Calculated properties

According to DFT (r2SCAN), Y2AuSe [Cmcm, No. 63] has a field gradient Vzz (Se) of 3.48 ×10²¹ V/m² and a field gradient's asymmetry (Se) of 0.38.

At the r²SCAN+rVV10 level, K2CaZnBi2 [Ibam, No. 72] shows a field gradient Vzz (Bi) of -42.4 ×10²¹ V/m², a field gradient's asymmetry (Bi) of 0.40, a quadrupole coupling size (Bi) of 433 MHz and a highest NQR line (Bi) of 71.1 MHz.

According to DFT (r2SCAN), Zr3FeRu2 [P4/mmm, No. 123] has a field gradient Vzz (Fe) of 0.52 ×10²¹ V/m², a field gradient's asymmetry (Fe) of 0.00, a field gradient Vzz (Ru) of 0.49 ×10²¹ V/m², a field gradient's asymmetry (Ru) of 0.00, a quadrupole coupling size (Ru) of 5.42 MHz and a highest NQR line (Ru) of 1.63 MHz.

At the DFT (r2SCAN) level, Ac2RuO6 [P2_1/c, No. 14] shows a field gradient Vzz (Ac) of -18.0 ×10²¹ V/m², a field gradient's asymmetry (Ac) of 0.49, a field gradient Vzz (Ru) of -7.93 ×10²¹ V/m², a field gradient's asymmetry (Ru) of 0.85, a quadrupole coupling size (Ru) of 88.2 MHz and a highest NQR line (Ru) of 23.9 MHz.

According to r²SCAN+rVV10, C17H14S [P-1, No. 2] has a field gradient Vzz (S) of 17.7 ×10²¹ V/m², a field gradient's asymmetry (S) of 0.84, a quadrupole coupling size (S) of 29.7 MHz and a highest NQR line (S) of 16.5 MHz.

At the DFT (r2SCAN) level, Sr3CdRhO6 [R-3c, No. 167] shows a field gradient Vzz (Rh) of -15.6 ×10²¹ V/m², a field gradient's asymmetry (Rh) of 0.22, a field gradient Vzz (O) of 7.25 ×10²¹ V/m², a field gradient's asymmetry (O) of 0.77, a quadrupole coupling size (O) of 4.49 MHz and a highest NQR line (O) of 1.23 MHz.

According to DFT (r2SCAN), La2ScMgO [P4/mmm, No. 123] has a field gradient Vzz (La) of -3.37 ×10²¹ V/m², a field gradient's asymmetry (La) of 0.77, a quadrupole coupling size (La) of 16.8 MHz, a highest NQR line (La) of 3.37 MHz, a field gradient Vzz (Sc) of -8.98 ×10²¹ V/m² and a field gradient's asymmetry (Sc) of 0.00.

At the r²SCAN+U level, Na3CoSc3O8 [R-3m, No. 166] shows a field gradient Vzz (Na) of -1.24 ×10²¹ V/m², a field gradient's asymmetry (Na) of 0.10, a quadrupole coupling size (Na) of 3.11 MHz, a highest NQR line (Na) of 1.56 MHz, a field gradient Vzz (Co) of 12.1 ×10²¹ V/m² and a field gradient's asymmetry (Co) of 0.00.

According to r²SCAN+rVV10, Na2Tl3Br5 [C2/m] has a field gradient Vzz (Na) of -0.27 ×10²¹ V/m², a field gradient's asymmetry (Na) of 0.76, a quadrupole coupling size (Na) of 0.673 MHz and a highest NQR line (Na) of 0.368 MHz.

According to r²SCAN+rVV10, RbMnNpS4 [P2_1/m, No. 11] has a field gradient Vzz (Rb) of 2.94 ×10²¹ V/m², a field gradient's asymmetry (Rb) of 0.38, a quadrupole coupling size (Rb) of 9.49 MHz, a highest NQR line (Rb) of 4.85 MHz, a field gradient Vzz (Mn) of 5.19 ×10²¹ V/m² and a field gradient's asymmetry (Mn) of 0.61.

At the r²SCAN+rVV10 level, KTl2SbBr6 [R3] shows a field gradient Vzz (K) of 1.21 ×10²¹ V/m², a field gradient's asymmetry (K) of 0.00, a quadrupole coupling size (K) of 1.76 MHz, a highest NQR line (K) of 0.880 MHz, a field gradient Vzz (Sb) of -0.17 ×10²¹ V/m² and a field gradient's asymmetry (Sb) of 0.00.

At the r²SCAN+rVV10 level, Ba3BiI3 [Pm-3m, No. 221] shows a field gradient Vzz (Ba) of -11.2 ×10²¹ V/m², a field gradient's asymmetry (Ba) of 0.00, a quadrupole coupling size (Ba) of 63.8 MHz, a highest NQR line (Ba) of 31.9 MHz, a field gradient Vzz (Bi) of 0.00 ×10²¹ V/m² and a field gradient Vzz (I) of -10.7 ×10²¹ V/m².

At the r²SCAN+rVV10 level, HgGa2Br8 [C2/c] shows a field gradient Vzz (Ga) of -4.28 ×10²¹ V/m², a field gradient's asymmetry (Ga) of 0.57, a quadrupole coupling size (Ga) of 17.7 MHz and a highest NQR line (Ga) of 9.32 MHz.

At the DFT (r2SCAN) level, Ca2RhVO6 [P21/c] shows a field gradient Vzz (V) of -0.85 ×10²¹ V/m², a field gradient's asymmetry (V) of 0.52, a quadrupole coupling size (V) of 1.06 MHz and a highest NQR line (V) of 0.221 MHz.

At the DFT (r2SCAN) level, ScFe2NiC [P4/mmm] shows a field gradient Vzz (Ni) of -3.06 ×10²¹ V/m², a field gradient's asymmetry (Ni) of 0.54, a quadrupole coupling size (Ni) of 12.0 MHz, a highest NQR line (Ni) of 6.28 MHz, a field gradient Vzz (C) of 0.43 ×10²¹ V/m² and a field gradient's asymmetry (C) of 0.82.

According to DFT (r2SCAN), Y2IrCu2 [C2/c, No. 15] has a field gradient Vzz (Y) of -4.56 ×10²¹ V/m², a field gradient's asymmetry (Y) of 0.95, a field gradient Vzz (Cu) of 5.42 ×10²¹ V/m², a field gradient's asymmetry (Cu) of 0.89, a quadrupole coupling size (Cu) of 28.8 MHz and a highest NQR line (Cu) of 16.2 MHz.